Simulation summary

| Formula | Symmetry | System | Method | Remark | Lowest principal value of the elastic dipole (positive if it expands the crystal) (charge -1, Fermi level at the valence band top) [eV] | Middle principal value of the elastic dipole (positive if it expands the crystal) (charge -1, Fermi level at the valence band top) [eV] | Highest principal value of the elastic dipole (positive if it expands the crystal) (charge -1, Fermi level at the valence band top) [eV] |
|---|---|---|---|---|---|---|---|
| alpha-Al2O3 | R-3c | Cl on O's site next to interstitial O, in its lowest form at each charge | HSE06 | not checked against measurements | 20.3 | 38.5 | 46.0 |